Simulation summary

Hf3Ti2Zr2Si5 (space group C2, No. 5) (at 6 GPa) was studied in r2SCAN, where its N(E) within ~0.4 eV of EF equals 0.605 states/eV per atom.